Task: estimate the r2SCAN+rVV10 result for a C atom (in C6H18SbSi2Sn; bonded to 3 H and Si; one of 6 alike) of the adsorbed product of the step O-SnCl* + Sb(SiMe3)3 → O-Sn(Sb(SiMe3)2)* + SiMe3Cl (earlier: SnCl2 binds at O-H and loses Cl as HCl) on (101) face of alpha-cristobalite SiO2 carrying 4.9 hydroxyls per square nanometre as single silanols (0.61 nm⁻² coverage) (remark: the product may have lower forms).
Answer: interatomic distance between bonded C and H atoms 1.09 Å, interatomic distance between bonded C and Si atoms 1.88 Å and vertical offset Δz from the highest non-H atom of the pre-adsorption surface 4.3 Å

Task: estimate the DD-PBE0 on HSE06 geometries result for the Ti–H complex (Ti_Hf–H_i) in hafnium(IV) oxide in Pca2_1 (charge 0, spin 1/2, about C1 symmetry, nucleus: Ti with 7 O at 2.08 to 2.34 Å and 1 H at 2.30 Å, part of the defect and with the most spin) (remark: transition-metal guests' couplings missed their lab check; the electron may be partly the host's own; the orbital term is left out, and may be large).
Answer: axial component of the ⁴⁷Ti hyperfine tensor, (A∥ − a_iso)/2 17.3 MHz